sinoite (Si₂N₂O), boron–nitrogen defect pair (B_Si–N_O) | r²SCAN | double donor level (2+/1+) above Ev -0.27 eV | donor level (1+/0) above Ev 0.03 eV | acceptor level (0/1-) above Ev 1.27 eV | double acceptor level (1-/2-) above Ev 3.05 eV
monoclinic ZrO₂ [P2₁/c], carbon–carbon defect pair (C_O–C_O) | HSE06 (remark: a level of C_O–C_O may be missing) | metastable acceptor level (0/1-) above Ev 4.09 eV | metastable acceptor level (0/1-) below Ec 1.12 eV | metastable double acceptor level (1-/2-) above Ev 4.08 eV | metastable double acceptor level (1-/2-) below Ec 1.13 eV | metastable transition level (3-/4-) above Ev 3.57 eV | metastable transition level (3-/4-) below Ec 1.64 eV
rock salt MgS, vanadium-for-magnesium substitution | r2SCAN with HSE06 band edges | 300 K emission peak width (FWHM) for capture of a CBM electron by the +1 charge state 0.41 eV
beta-Ge₃N₄, chromium-for-germanium substitution (Cr_Ge) | HSE06 | donor level (1+/0) above Ev 0.79 eV | donor level (1+/0) below Ec 2.91 eV | acceptor level (0/1-) above Ev 2.76 eV | acceptor level (0/1-) below Ec 0.94 eV
Sr2SiO3Cl2 [I4/m], (101) surface, ending in Sr over OCl, from the bulk band edges | HSE06 | EA 0.09 eV
Ba₂NiIrSi₂ [P4̄m2] | r2SCAN+rVV10 | geometric thickness of one layer (without vdW radii) 5.88 Å | monolayer strain on release from the crystal 0.0 % | interlayer spacing in the crystal 10.19 Å | minimum interlayer atom–atom distance 5.03 Å
BiInSe₃ [R3m], small electron polaron | r2SCAN+rVV10 (remark: no self-trapped carrier was found) | trapping energy 0.00 eV
Sr4ZrTi3O12 [P4/mmm], (001) surface, ending in TiO2 over SrO and ZrO2, from the bulk band edges | r²SCAN | ionization energy 6.37 eV